Q: What does r2SCAN+rVV10 give for initially bare β-Si3N4(10-10), after adsorbing 2.3 HBr per nm² (1.32 nm² cell) (remark: a rebuilt layer, which a real surface needn't reach)?
A: The number of back bonds broken in the simulation cell is 3.

Q: What does r2SCAN+rVV10 give for Ge(111):H (one H atop each top-layer Ge atom) at an added H coverage of 6.4 per nm² (1.25 nm² cell) (remark: a rebuilt layer, which a real surface needn't reach)?
A: The number of back bonds broken in the simulation cell is 5.

Q: What does r2SCAN+rVV10 give for the Ru(0001) surface with a (2×2) quarter-monolayer oxygen overlayer at hcp sites and 15.9 subsequently adsorbed fluorine atoms per nm² (1.01 nm² cell) (remark: a rebuilt layer, which a real surface needn't reach)?
A: The number of back bonds broken in the simulation cell is 20.

Task: estimate the r2SCAN+rVV10 result for the Au(111) surface carrying 4.6 adsorbed fluorine atoms per nm², with no termination before adsorption (0.87 nm² cell).
Answer: number of back bonds broken in the simulation cell 0

Task: estimate the r2SCAN+rVV10 result for initially clean monoclinic WO₃(001) with 1.8 O per nm² each replaced by 2 F (1.08 nm² cell).
Answer: number of back bonds broken in the simulation cell 0

Task: estimate the r2SCAN+rVV10 result for initially unpassivated 4H-SiC(112̄0) with 1.9 nm⁻² adsorbed I (1.07 nm² cell).
Answer: number of back bonds broken in the simulation cell 0

Task: estimate the r2SCAN+rVV10 result for AlN(101̄0) with Al–F and N–H capping, one per top atom, after 3.2 N per nm² have each given way to 3 F (0.93 nm² cell) (remark: a rebuilt layer, which a real surface needn't reach).
Answer: number of back bonds broken in the simulation cell 2

Task: estimate the r2SCAN+rVV10 result for initially bare GaAs(110), after adsorbing 17.7 F per nm² (1.35 nm² cell) (remark: a rebuilt layer, which a real surface needn't reach).
Answer: number of back bonds broken in the simulation cell 19